Relaxed structures from a DFT study of interstitial H near the interface of SiO2 on 4H-SiC(1-100)

They can include metastable forms and reference structures, such as a clean host or a free molecule. Learned potentials proposed many of the starting structures, and made any amorphous part.

A periodic cell (C80H5O69Si112, net moment 1 μB), relaxed in r2SCAN:
266
Lattice="12.3112 0 0 0 10.0772 0 -0.1149 0.7693 25.09" pbc="T T T"
Si 7.614 5.152 0.169
Si 4.562 5.29 0.166
C 7.845 7.03 0.163
C 1.534 7.235 0.227
C 4.635 7.206 0.155
H 3.063 10.063 0.177
Si 1.578 5.348 0.294
C 10.784 7.027 0.613
C 0.033 4.625 1.027
H 9.983 4.814 1.043
Si 6.209 7.778 1.02
Si 6.105 2.695 1.143
Si 12.293 2.719 1.097
Si 3.038 2.81 1.116
C 6.081 4.582 1.05
Si 3.09 7.799 1.134
C 3.081 4.703 1.178
Si 9.236 7.744 1.218
Si 0.013 7.814 1.192
C 9.204 9.645 1.207
C 3.063 9.666 1.202
C 6.186 9.657 1.161
C 12.261 9.682 1.199
Si 9.158 2.657 1.251
C 8.979 4.486 1.267
Si 1.514 0.24 2.042
Si 4.612 0.221 2.026
C 1.52 2.138 2.007
C 4.557 2.119 2.003
Si 7.67 0.183 2.109
Si 10.741 0.21 2.098
C 7.617 2.069 2.097
C 10.757 2.117 2.054
C 6.167 7.131 2.839
Si 6.109 5.232 2.881
Si 3.051 5.278 2.942
Si 12.267 5.259 2.866
C 3.066 7.166 2.917
Si 9.124 5.228 2.989
C 0.002 7.149 2.956
C 9.192 7.12 2.987
Si 1.506 2.741 3.799
Si 4.571 2.73 3.8
Si 7.641 2.715 3.848
Si 10.746 2.732 3.822
C 1.491 4.63 3.8
C 4.581 4.621 3.808
C 10.728 4.62 3.786
Si 1.531 7.78 3.833
Si 4.617 7.773 3.778
Si 7.659 7.752 3.833
Si 10.752 7.755 3.839
C 1.51 9.669 3.821
C 4.603 9.661 3.808
C 7.607 4.602 3.856
C 7.668 9.636 3.866
C 10.742 9.647 3.855
Si 3.052 0.21 4.7
Si 6.124 0.204 4.721
Si 9.208 0.201 4.739
Si 12.285 0.21 4.723
C 3.038 2.108 4.692
C 6.103 2.095 4.706
C 9.204 2.1 4.716
C 12.282 2.108 4.703
Si 4.583 5.246 5.587
Si 7.638 5.241 5.617
Si 10.739 5.247 5.584
Si 1.494 5.25 5.594
C 1.516 7.145 5.611
C 4.601 7.143 5.571
C 7.659 7.133 5.608
C 10.748 7.137 5.612
Si 3.035 2.726 6.469
Si 6.115 2.721 6.472
Si 9.207 2.724 6.493
Si 12.273 2.727 6.48
C 3.039 4.616 6.485
C 6.103 4.607 6.487
C 9.203 4.614 6.481
C 12.264 4.617 6.489
Si -0.031 7.763 6.504
Si 3.06 7.762 6.485
Si 6.128 7.763 6.486
Si 9.205 7.76 6.496
C 6.127 9.649 6.492
C 9.211 9.649 6.508
C 3.046 9.652 6.481
C 12.28 9.652 6.498
C 4.577 2.095 7.334
C 1.491 2.099 7.358
C 7.66 2.097 7.358
C 10.748 2.106 7.398
Si 1.504 10.281 7.378
Si 4.584 10.277 7.363
Si 7.669 10.28 7.379
Si 10.748 10.284 7.399
Si 6.11 5.24 8.249
Si 3.044 5.24 8.28
Si 9.205 5.244 8.266
Si 12.256 5.243 8.279
C 3.058 7.135 8.273
C 6.136 7.132 8.255
C 9.206 7.137 8.273
C 12.27 7.136 8.289
Si 1.48 2.714 9.131
Si 4.584 2.72 9.088
Si 7.658 2.722 9.129
C 7.65 4.61 9.103
C 4.59 9.631 9.129
Si 10.746 2.728 9.19
C 1.481 4.604 9.152
C 4.595 4.608 9.176
C 10.723 4.62 9.212
Si 4.615 7.747 9.152
Si 1.508 7.759 9.158
Si 7.67 7.762 9.159
Si 10.726 7.763 9.188
C 1.496 9.646 9.159
C 7.675 9.648 9.153
C 10.751 9.653 9.179
C 3.044 2.062 9.92
C 6.102 2.084 9.965
C 9.191 2.093 10.028
Si 3.054 10.242 10.014
Si 6.123 10.277 10.004
C -0.022 2.112 10.113
Si -0.031 10.285 10.089
Si 9.211 10.287 10.056
Si 1.474 5.248 10.923
Si 7.641 5.247 10.852
C 1.51 7.139 10.938
C 4.656 7.125 10.939
C 7.674 7.145 10.944
Si 4.637 5.232 10.991
Si 10.711 5.27 11.023
C 10.705 7.163 10.997
Si 3.027 2.712 11.619
Si 6.059 2.686 11.721
Si 9.203 2.695 11.803
C 3.023 4.6 11.754
C 9.114 4.572 11.781
Si 3.101 7.71 11.783
Si -0.039 7.774 11.818
Si 6.167 7.811 11.84
C 3.067 9.581 11.796
C 6.131 9.685 11.773
C 9.214 9.704 11.848
Si -0.024 2.766 11.933
C 6.199 4.56 11.864
C -0.054 4.661 11.933
Si 9.17 7.827 11.881
C -0.03 9.637 11.886
C 4.506 2.101 12.599
C 7.596 2.123 12.64
C 1.602 2.06 12.652
C 10.727 2.097 12.726
Si 1.558 10.233 12.683
Si 4.582 10.287 12.66
Si 7.641 10.334 12.688
Si 10.754 10.301 12.806
O 8.69 4.953 13.155
O 3.268 6.937 13.239
O 12.223 7.112 13.32
Si 7.147 4.456 13.529
Si 2.975 5.346 13.462
O 6.379 7.497 13.468
O 8.973 7.567 13.514
Si 0.064 5.513 13.624
H 10.66 2.491 13.75
O 7.301 2.843 13.892
O 2.11 2.528 13.956
Si 3.753 2.783 14.134
H 4.613 9.829 14.065
O 1.547 5.257 14.206
O 1.708 9.713 14.207
O 7.604 9.718 14.202
O 3.99 4.412 14.335
Si 7.653 8.087 14.346
O 10.814 9.836 14.382
O 11.361 5.082 14.806
O 6.64 5.125 14.873
O 4.183 2.084 15.5
O 2.792 7.755 15.739
Si 1.751 9.003 15.651
O 7.652 7.788 15.937
Si 11.181 9.39 15.905
O 0.234 8.507 15.954
O 11.026 3.051 16.433
Si 11.309 4.646 16.364
Si 6.088 5.17 16.387
O 5.079 6.438 16.44
O 9.963 8.62 16.606
O 2.261 10.129 16.711
O 11.498 0.577 16.846
Si 3.989 7.548 16.827
Si 4.164 2.85 16.928
O 5.446 3.803 16.966
O 2.916 3.864 17.096
O 0.414 4.914 17.141
O 10.082 5.375 17.1
O 4.603 9.055 17.105
O 7.388 5.258 17.293
Si 8.518 8.292 17.253
Si 11.681 2.01 17.488
Si 3.544 10.171 17.712
O 0.915 2.411 17.751
O 4.134 1.588 17.949
Si 1.499 3.923 17.852
Si 8.771 5.476 18.042
O 7.803 9.573 17.993
O 3.273 7.102 18.212
O 8.686 7.09 18.364
O 10.994 2.143 18.94
O 8.832 4.299 19.177
O 3.079 9.601 19.158
O 1.769 4.354 19.384
Si 3.297 8.035 19.538
Si 8.029 10.11 19.537
O 9.596 9.722 19.712
O 7.861 1.687 19.79
O 4.759 7.894 20.176
Si 8.494 3.158 20.321
O 11.745 8.151 20.305
Si 11.251 2.161 20.544
O 2.097 7.539 20.456
O 7.067 9.181 20.51
Si 10.738 9.347 20.784
Si 1.184 4.347 20.89
O 0.154 3.107 21.026
O 11.559 0.649 21.05
O 9.852 2.744 21.117
O 0.389 5.746 21.135
Si 0.63 7.35 21.081
Si 6.07 8.002 21.087
O 6.638 6.483 21.208
O 7.615 4.021 21.413
O 2.438 4.129 21.937
O 9.033 6.33 21.944
Si 7.63 5.521 22.068
O 9.896 8.883 22.075
O 0.691 8.043 22.523
O 5.574 8.324 22.588
Si 9.516 7.562 22.889
O 2.999 9.006 23.1
O 10.937 6.975 23.434
Si 2.783 4.527 23.466
Si 1.473 8.863 23.637
Si 4.523 8.943 23.623
O 4.151 5.412 23.743
O 7.359 5.434 23.69
O 0.826 10.369 23.704
O 4.996 10.512 23.735
O 7.667 0.836 23.868
O 10.517 0.815 23.921
O 1.542 5.511 23.865
O 8.297 8.1 23.895
H 10.354 4.938 24.333
Si 6.201 1.119 24.561
Si 12.006 1.065 24.57
Si 9.084 1.159 24.618
O 2.858 3.292 24.558
O -0.102 2.689 24.728
O 5.995 2.73 24.75
O 9.061 2.784 24.837
Si 10.987 6.167 24.865

A periodic cell (C80H5O69Si112, charge -1), relaxed in r2SCAN:
266
Lattice="12.3112 0 0 0 10.0772 0 -0.1149 0.7693 25.09" pbc="T T T"
Si 4.454 5.287 0.145
C 7.793 6.946 0.107
C 4.615 7.198 0.132
H 3.059 10.049 0.176
Si 1.464 5.323 0.315
Si 10.752 5.402 0.342
C 1.52 7.205 0.258
C 10.792 7.181 0.46
C 6.031 4.57 0.933
Si 6.216 7.758 0.99
Si 6.115 2.7 1.094
Si 12.3 2.692 1.144
Si 3.036 2.797 1.127
C 12.277 4.59 1.119
H 8.468 4.99 1.096
Si 3.078 7.784 1.127
C 6.2 9.653 1.143
C 3.015 4.689 1.184
Si 9.272 7.714 1.175
Si 12.272 7.799 1.183
C 9.202 9.644 1.206
C 3.069 9.653 1.202
C 12.281 9.676 1.221
Si 9.257 2.716 1.257
C 9.418 4.545 1.349
Si 1.525 0.227 2.05
Si 4.628 0.211 2.009
C 1.542 2.124 2.035
C 4.58 2.111 1.988
Si 7.692 0.207 2.083
Si 10.754 0.186 2.106
C 7.656 2.122 2.054
C 10.79 2.079 2.102
Si 6.17 5.238 2.799
C 6.196 7.131 2.815
Si 0 5.246 2.936
Si 3.076 5.271 2.939
C 3.095 7.158 2.92
Si 9.303 5.242 3.038
C 0.038 7.139 2.976
C 9.233 7.127 2.991
Si 1.545 2.733 3.816
Si 4.612 2.729 3.78
Si 7.685 2.731 3.817
C 1.545 4.621 3.838
C 4.64 4.62 3.77
C 7.687 4.615 3.795
Si 1.556 7.77 3.834
Si 4.65 7.766 3.761
Si 7.701 7.751 3.807
Si 10.789 7.75 3.839
C 7.695 9.646 3.848
C 1.543 9.661 3.833
C 4.635 9.656 3.799
Si 10.791 2.723 3.853
C 10.822 4.609 3.906
C 10.773 9.639 3.871
Si 0.008 0.203 4.727
Si 3.088 0.205 4.694
Si 6.159 0.207 4.703
Si 9.235 0.201 4.73
C 0.015 2.099 4.731
C 3.085 2.104 4.695
C 6.146 2.101 4.69
C 9.232 2.101 4.721
Si 1.54 5.25 5.615
Si 4.632 5.245 5.559
Si 7.686 5.248 5.579
Si 10.797 5.248 5.642
C 1.554 7.143 5.626
C 4.638 7.142 5.564
C 7.692 7.139 5.599
C 10.784 7.138 5.631
Si 0.003 2.727 6.495
Si 3.08 2.726 6.465
Si 6.156 2.724 6.455
Si 9.238 2.728 6.491
C 0.009 4.616 6.535
C 3.094 4.616 6.487
C 6.152 4.611 6.467
C 9.235 4.617 6.493
Si 0.005 7.764 6.51
Si 3.099 7.761 6.482
Si 6.165 7.764 6.474
Si 9.237 7.762 6.491
C 0.004 9.651 6.508
C 3.085 9.651 6.481
C 6.162 9.653 6.483
C 9.24 9.652 6.508
C 4.622 2.098 7.333
C 1.537 2.099 7.366
C 7.693 2.1 7.362
C 10.78 2.109 7.404
Si 1.542 10.281 7.373
Si 4.623 10.28 7.354
Si 7.7 10.283 7.372
Si 10.778 10.286 7.393
Si 6.15 5.244 8.235
Si -0.012 5.246 8.301
Si 3.088 5.242 8.278
Si 9.232 5.248 8.269
C -0.007 7.139 8.304
C 3.095 7.137 8.278
C 6.171 7.136 8.252
C 9.235 7.141 8.277
Si 1.521 2.717 9.131
Si 4.624 2.724 9.084
Si 7.69 2.727 9.128
C 7.68 4.615 9.113
Si 4.652 7.751 9.149
C 4.628 9.636 9.125
Si 10.777 2.733 9.19
C 1.527 4.607 9.163
C 4.638 4.613 9.175
C 10.753 4.625 9.224
Si 1.544 7.762 9.16
Si 7.701 7.767 9.158
Si 10.756 7.767 9.188
C 1.532 9.649 9.158
C 7.705 9.653 9.153
C 10.778 9.656 9.176
C 3.085 2.067 9.924
C 6.136 2.09 9.974
C 9.222 2.101 10.035
Si 3.093 10.247 10.003
Si 6.155 10.283 10.003
C 0.014 2.114 10.11
Si -0.001 10.286 10.074
Si 9.241 10.293 10.051
Si 1.513 5.252 10.925
Si 7.668 5.254 10.86
C 1.543 7.143 10.946
C 4.69 7.132 10.941
C 7.703 7.152 10.95
Si 4.672 5.239 10.988
Si 10.737 5.275 11.029
C 10.731 7.167 11.002
Si 3.065 2.72 11.62
Si 6.09 2.696 11.727
Si 9.231 2.707 11.808
C 3.06 4.606 11.758
C 9.138 4.583 11.8
Si 3.135 7.716 11.781
Si -0.012 7.772 11.821
Si 6.198 7.819 11.845
C 3.103 9.588 11.783
C 6.16 9.694 11.776
C 9.241 9.712 11.844
Si 0.008 2.769 11.923
C 6.225 4.569 11.876
C -0.021 4.662 11.927
Si 9.197 7.835 11.886
C -0.005 9.639 11.867
C 1.634 2.066 12.643
C 4.538 2.109 12.612
C 7.626 2.136 12.648
Si 1.584 10.24 12.642
C 10.761 2.103 12.72
Si 4.609 10.295 12.658
Si 7.671 10.347 12.685
Si 10.784 10.307 12.785
O 8.704 4.966 13.175
O 3.304 6.945 13.24
O 12.235 7.1 13.325
Si 3.006 5.354 13.461
O 6.409 7.511 13.479
O 8.997 7.584 13.523
Si 7.158 4.468 13.551
Si 0.092 5.498 13.618
H 10.7 2.489 13.747
O 7.325 2.853 13.903
O 2.137 2.515 13.957
Si 3.778 2.787 14.145
O 1.707 9.687 14.148
H 4.63 9.833 14.063
O 1.578 5.266 14.203
O 7.633 9.74 14.203
O 4.008 4.418 14.347
Si 7.68 8.11 14.355
O 10.842 9.834 14.356
O 11.396 5.005 14.782
O 6.626 5.121 14.902
O 4.203 2.112 15.526
Si 1.765 9.028 15.604
O 2.814 7.794 15.718
O 0.262 8.522 15.941
Si 11.21 9.402 15.878
O 7.669 7.84 15.953
Si 11.281 4.645 16.359
Si 6.063 5.195 16.418
O 10.938 3.072 16.541
O 5.059 6.472 16.487
O 10.007 8.617 16.578
O 2.268 10.218 16.588
O 11.507 0.604 16.797
Si 3.947 7.567 16.865
Si 4.128 2.871 16.959
O 5.397 3.846 17.018
O 10.045 5.454 16.987
O 2.852 3.851 17.114
O 0.374 4.92 17.15
O 4.536 9.074 17.2
O 7.361 5.3 17.323
Si 8.569 8.335 17.255
Si 11.613 1.992 17.548
Si 3.442 10.208 17.706
O 0.833 2.428 17.827
Si 1.443 3.929 17.887
O 4.073 1.604 17.98
Si 8.783 5.528 18
O 7.954 9.65 18.01
O 3.137 7.108 18.196
O 8.721 7.131 18.351
O 10.906 1.958 18.994
O 8.93 4.339 19.105
O 2.76 9.629 19.06
O 1.706 4.366 19.414
Si 3.076 8.09 19.494
Si 7.974 10.195 19.571
O 7.85 1.78 19.705
O 4.536 8.122 20.108
O 9.386 9.633 20.118
Si 8.448 3.253 20.255
O 11.697 8.18 20.332
O 6.794 9.426 20.396
O 1.968 7.52 20.471
Si 11.13 2.105 20.606
O 6.563 6.695 20.692
Si 1.074 4.316 20.908
Si 5.901 8.162 20.922
O 0.062 3.058 20.993
Si 10.668 9.258 21.022
O 9.754 2.805 21.119
O 0.256 5.706 21.131
Si 0.518 7.308 21.126
O 7.448 4.171 21.183
O 11.404 10.704 21.217
Si 7.342 5.723 21.743
O 8.8 6.404 21.882
O 2.309 4.089 21.963
O 10.216 8.536 22.383
O 5.48 8.314 22.471
O 0.586 7.886 22.625
Si 9.47 7.293 23.094
O 2.933 8.96 23.092
O 6.538 5.851 23.162
Si 2.646 4.495 23.496
Si 4.479 8.91 23.58
O 3.961 5.446 23.731
Si 1.41 8.791 23.668
O 0.788 10.311 23.697
O 5.005 10.468 23.709
O 10.288 6.052 23.815
O 10.52 0.844 23.916
O 7.688 0.87 23.862
O 1.376 5.415 23.915
O 8.207 8.085 23.864
H 8.184 4.937 24.444
Si 6.205 1.098 24.537
Si 12.004 1.039 24.59
Si 9.103 1.181 24.635
O 2.831 3.259 24.573
O 5.986 2.711 24.712
Si 7.136 5.912 24.703
O -0.083 2.667 24.766
O 9.134 2.808 24.856

A periodic cell (C80H5O69Si112, charge +1), relaxed in HSE06:
266
Lattice="12.3112 0 0 0 10.0772 0 -0.1149 0.7693 25.09" pbc="T T T"
Si 4.515 5.265 0.157
C 7.784 6.982 0.219
C 1.488 7.175 0.243
C 4.612 7.176 0.155
H 3.039 10.025 0.175
Si 1.469 5.292 0.306
Si 10.674 5.198 0.449
C 10.724 7.01 0.555
Si 9.191 2.601 1.008
C 6.101 4.553 1.007
Si 12.273 2.621 1.125
Si 6.103 2.668 1.104
Si 3.023 2.778 1.111
C 12.243 4.527 1.121
Si 3.066 7.759 1.135
Si 6.171 7.754 1.051
C 3.023 4.672 1.18
Si 0 7.772 1.214
C 3.044 9.627 1.198
C 6.17 9.641 1.163
C 9.17 9.569 1.232
C 12.241 9.637 1.222
Si 9.168 7.706 1.28
H 9.361 4.877 1.813
Si 4.595 0.196 2.022
C 1.515 2.094 2.009
C 4.558 2.096 1.979
C 7.67 2.12 2.012
C 10.708 2.109 2.03
Si 1.509 0.198 2.053
Si 7.662 0.196 2.092
Si 10.711 0.182 2.101
C 6.174 7.122 2.849
Si 6.146 5.224 2.85
Si 3.06 5.257 2.942
C 3.067 7.143 2.918
Si 12.287 5.22 2.961
C -0.011 7.117 2.963
C 9.224 7.162 3.049
Si 9.24 5.318 3.196
Si 1.518 2.716 3.802
Si 4.586 2.719 3.778
Si 7.681 2.72 3.802
Si 10.741 2.716 3.824
C 1.521 4.606 3.824
C 4.612 4.61 3.78
C 7.654 4.608 3.826
Si 1.535 7.76 3.839
Si 4.618 7.759 3.783
C 1.513 9.647 3.826
C 4.606 9.649 3.802
C 10.788 4.605 3.903
Si 7.657 7.776 3.851
Si 10.78 7.778 3.883
C 7.668 9.658 3.854
C 10.751 9.656 3.865
Si -0.013 0.207 4.729
Si 3.061 0.196 4.699
Si 6.126 0.21 4.711
Si 9.21 0.205 4.743
C 3.056 2.094 4.678
C 6.131 2.101 4.663
C 9.21 2.099 4.707
C 12.288 2.1 4.693
Si 1.519 5.239 5.617
Si 4.603 5.238 5.572
Si 7.656 5.243 5.62
C 1.525 7.133 5.611
C 4.611 7.135 5.566
C 7.671 7.136 5.607
C 10.767 7.135 5.635
Si 10.78 5.243 5.662
Si 6.135 2.717 6.447
Si -0.024 2.72 6.481
Si 3.054 2.718 6.458
Si 9.218 2.724 6.49
C -0.011 4.608 6.524
C 3.067 4.608 6.478
C 6.122 4.604 6.468
C 9.216 4.615 6.491
Si -0.011 7.762 6.52
Si 3.072 7.754 6.484
Si 6.136 7.763 6.484
Si 9.217 7.762 6.505
C -0.018 9.649 6.497
C 3.058 9.644 6.473
C 9.221 9.65 6.503
C 6.137 9.65 6.477
C 1.51 2.092 7.344
C 4.598 2.091 7.31
C 7.672 2.096 7.342
C 10.759 2.104 7.386
Si 1.52 10.277 7.375
Si 4.597 10.275 7.353
Si 7.678 10.28 7.371
Si 10.761 10.283 7.396
Si 6.126 5.239 8.239
C 6.15 7.131 8.244
Si -0.03 5.24 8.301
Si 3.065 5.236 8.277
Si 9.216 5.245 8.275
C -0.025 7.133 8.295
C 3.072 7.13 8.265
C 9.219 7.137 8.272
Si 1.498 2.71 9.119
Si 4.602 2.718 9.069
Si 7.67 2.723 9.116
C 1.506 4.6 9.149
C 7.662 4.61 9.094
Si 4.629 7.746 9.144
C 1.512 9.643 9.149
C 4.605 9.63 9.113
C 7.688 9.649 9.137
Si 10.761 2.728 9.181
C 4.615 4.607 9.161
C 10.737 4.62 9.211
Si 1.525 7.757 9.157
Si 7.681 7.764 9.153
Si 10.74 7.763 9.188
C 10.765 9.652 9.169
C 3.063 2.059 9.898
C 6.117 2.084 9.945
C 9.203 2.095 10.009
Si 3.071 10.24 10.002
Si 6.136 10.279 9.987
Si 9.224 10.29 10.04
C -0.005 2.109 10.094
Si -0.014 10.282 10.078
Si 7.653 5.249 10.843
Si 1.494 5.247 10.916
C 1.527 7.137 10.93
C 4.674 7.126 10.924
C 7.687 7.148 10.931
Si 4.655 5.233 10.976
Si 10.723 5.27 11.02
C 10.716 7.164 10.989
Si 3.045 2.712 11.598
Si 6.074 2.689 11.701
C 3.043 4.599 11.735
C 6.146 9.693 11.75
Si 9.216 2.7 11.784
C 6.212 4.562 11.846
C 9.123 4.579 11.78
Si 3.119 7.708 11.769
Si -0.025 7.77 11.807
Si 6.182 7.819 11.826
C 3.084 9.581 11.778
C 9.228 9.711 11.826
Si -0.005 2.763 11.911
C -0.037 4.658 11.915
Si 9.18 7.835 11.867
C -0.012 9.636 11.871
C 1.622 2.064 12.635
C 4.521 2.105 12.577
C 7.61 2.136 12.623
Si 4.599 10.293 12.638
C 10.744 2.099 12.698
Si 1.578 10.236 12.668
Si 7.655 10.348 12.659
Si 10.77 10.305 12.779
O 8.694 4.957 13.131
O 3.291 6.934 13.218
O 12.23 7.101 13.303
Si 2.993 5.346 13.44
Si 7.154 4.458 13.512
O 6.392 7.519 13.453
O 8.976 7.583 13.496
Si 0.085 5.506 13.606
H 10.678 2.49 13.722
O 2.125 2.537 13.916
O 7.318 2.846 13.86
H 4.636 9.839 14.042
Si 3.764 2.789 14.112
O 1.567 5.262 14.179
O 1.738 9.725 14.193
O 7.616 9.743 14.173
O 4.001 4.413 14.315
Si 7.663 8.117 14.324
O 10.828 9.841 14.35
O 11.394 5.054 14.787
O 6.629 5.125 14.851
O 4.188 2.097 15.481
Si 1.773 9.018 15.638
O 2.807 7.766 15.73
O 7.666 7.846 15.919
O 0.253 8.536 15.935
Si 11.203 9.418 15.871
Si 11.327 4.672 16.356
Si 6.092 5.172 16.372
O 10.993 3.094 16.491
O 5.072 6.43 16.465
O 9.986 8.669 16.592
O 2.288 10.131 16.708
O 11.521 0.62 16.783
Si 3.98 7.543 16.834
Si 4.183 2.847 16.916
O 5.462 3.806 16.959
O 2.927 3.844 17.108
O 0.435 4.926 17.127
O 10.112 5.456 17.053
O 4.613 9.037 17.126
Si 8.538 8.351 17.224
O 7.408 5.278 17.253
Si 11.671 2.021 17.491
Si 3.565 10.169 17.709
O 0.894 2.433 17.77
Si 1.506 3.93 17.844
O 4.172 1.579 17.929
Si 8.794 5.537 17.98
O 7.86 9.644 17.981
O 3.222 7.118 18.21
O 8.691 7.141 18.322
O 10.982 2.049 18.95
O 8.888 4.373 19.127
O 3.095 9.618 19.163
O 1.769 4.362 19.379
Si 3.269 8.048 19.533
Si 7.989 10.209 19.518
O 7.869 1.79 19.729
O 9.491 9.72 19.881
O 4.73 7.845 20.163
Si 8.51 3.248 20.257
O 11.729 8.194 20.321
Si 11.219 2.159 20.546
O 2.066 7.607 20.486
O 6.91 9.39 20.454
Si 1.157 4.345 20.866
Si 10.703 9.344 20.856
O 0.131 3.104 20.999
O 6.909 6.733 21.028
Si 6.051 8.117 21.018
O 11.477 0.665 21.14
O 9.838 2.814 21.088
O 0.356 5.749 21.087
Si 0.599 7.351 21.074
O 7.627 4.151 21.327
O 2.381 4.131 21.943
Si 7.602 5.636 21.989
O 9.984 8.749 22.182
O 9.113 6.246 22.293
O 5.537 8.312 22.54
O 0.574 7.917 22.589
Si 9.431 7.6 23.103
O 2.947 8.899 23.102
Si 2.703 4.498 23.48
O 6.923 5.634 23.472
Si 1.423 8.774 23.643
Si 4.484 8.892 23.603
O 4.04 5.42 23.746
O 0.811 10.291 23.718
O 4.937 10.464 23.746
O 1.417 5.408 23.909
O 7.612 10.764 23.855
O 8.202 8.197 23.998
O 10.515 10.645 23.956
H 9.233 4.575 24.073
O 10.659 7.206 24.213
Si 6.168 1.061 24.546
Si 9.054 0.916 24.592
Si 11.981 0.972 24.582
O 2.833 3.258 24.558
O 9.101 2.509 24.728
O 12.142 2.604 24.741
O 6.013 2.681 24.719
Si 7.416 5.883 25.022
C 9.093 4.978 25.078
